Calculated properties

compound  system  functional  remark  ratio of the proton's diffusivity to the deuteron's (at 100 °C)  ratio of the proton's diffusivity to the deuteron's (at 200 °C)  ratio of the proton's diffusivity to the deuteron's (at 300 °C)  ratio of the proton's diffusivity to the deuteron's (at 400 °C)
interstitial hydrogen in amorphous indium gallium oxide (In:Ga = 1:1)  simulation cell of 180 atoms, sample ID 5  r2SCAN + transition-state theory  a learned potential made the glass; not checked against measurements  2.3  2.0  1.7  1.6